First-principles data

an O vacancy near the SiO2/Si(001) interface (model 2) (1.4 Å into the Si from interface 1, total charge 0, reaction: Si-Si + HCl → Si-Cl + H-Si) was studied in r²SCAN+rVV10 (remark: one path at one site in one model; may include a change elsewhere in the stack; not checked against measurements), where its formation energy of the initial state from the neutral site and gas-phase HCl equals -0.34 eV, its relative energy of the transition state (zero: separated neutral site and HCl gas molecule) equals 0.96 eV and its E_FS − E(site⁰) − E(HCl, gas) equals -0.37 eV.